First-principles data

[OFR2] Ca2In6Cd in P-3m1: density of states within about 0.2 eV of the Fermi level = 0.382 states/eV per atom
[DFT (PBEsol)] Sr2ScRuO6 in C2/m: density of states within about 0.2 eV of the Fermi level = 0.234 states/eV per atom, spin polarisation near the Fermi level = 43.70 %
[HSE12] Ti4Fe5Ga in P4/mmm: density of states within about 0.2 eV of the Fermi level = 0.153 states/eV per atom
[DFT (PBEsol)] rock-salt ScSe: density of states within about 0.2 eV of the Fermi level = 0.591 states/eV per atom, mean Fermi velocity = 6.713 10⁵ m/s